Calculated properties

DFT (LDA) predicts that Cd4SnSe5 (space group C2/m) has a density of states within about 0.4 eV of the Fermi level of 0.143 states/eV per atom.
DFT-HSE06 gives Se-site Sb (next to 3 Cd and 1 Hg) in ordered Cd0.75Hg0.25Se0.5Te0.5 (space group No. 6) (substituted fraction x = 1/8) a substitution energy of 2.10 eV.
DFT-r2SCAN predicts that Zn-site Ag (11-fold site) in LaPt4Zn6 (space group No. 187) (substituted fraction x = 1/18) has a substitution energy of 0.95 eV.
r2SCAN+D3(BJ)+SOC gives the (11-20) face of RbBS2 (space group No. 167) (7.9 Å thin film) (remark: doubtful: it includes the strain energy of another functional's geometry) a surface energy of 0.30 J/m².
DFT-HSE06 gives Ta-site Zn in cubic perovskite potassium tantalate (substituted fraction x = 1/8) a calculated widest gap near the Fermi level of 3.180 eV and a calculated gap between filled and empty levels of 0.000 eV. Experiment gives undoped KTaO3 (cubic perovskite, Pm-3m) a band gap of 3.62 eV (286 K, second of two analyses of same data, Faraday effect).
DFT-r2SCAN predicts that a (010) surface slab of TiPt2 (around 8 angstroms thick, outermost platinum swapped out for palladium) has a spin polarisation near the Fermi level of 9.86 % and a largest spin moment on one atom of 0.746 μB.
DFT-PBEsol gives a neutral vacant In site (site 2 of 6) in In6NP2As3 (space group No. 1) (24 atoms/cell) a calculated gap between filled and empty levels of 0.000 eV.
DFT-r2SCAN predicts that the (10-10) face of Mg4IrRh3 (space group No. 166) (5.0 Å thin film) has a surface energy of 1.83 J/m².
r2SCAN+D3(BJ) predicts that Y2GaSi2 (space group Immm) has a formation energy of -0.80 eV per atom.
DFT-HSE06 predicts that the (11-20) surface of Sc2CS (space group P63/mmc) (3.4 Å film) (remark: doubtful: it includes the strain energy of another functional's geometry) has a surface energy of 1.32 J/m².
DFT-r2SCAN predicts that the (100) face of Ru2Rh3Pt4 (space group No. 12) (16.4 Å thin film) has a density of states within about 0.2 eV of the Fermi level of 1.353 states/eV per atom.
r2SCAN+SOC gives the (110) face of CsCl-type LuCd (10.2 Å thin film) a surface energy of 1.18 J/m².
r2SCAN+D3(BJ)-ATM predicts that a neutral vacant As site (site 2 of 2) in Sc4As3Se (space group No. 65) (relative to the pure elements, supercell of 32 atoms) (remark: doubtful: it includes the strain energy of another functional's geometry) has a formation energy of 3.95 eV.
DFT-r2SCAN predicts that VNbO4 (space group P-421m) has a density of states within about 0.4 eV of the Fermi level of 0.184 states/eV per atom, a spin polarisation near the Fermi level of 99.47 % and a largest spin moment on one atom of 1.799 μB.
DFT-r2SCAN gives a neutral Si vacancy in Ge11Si (space group C2) (48-atom cell) a mean outward shift of the defect site's first shell of neighbours of -0.386 Å and a largest shift of a host atom of 0.408 Å.
DFT-HSE06 gives ZnTe (zinc telluride) (space group No. 181) a lattice constant a of 4.313 Å and a lattice constant c of 9.731 Å.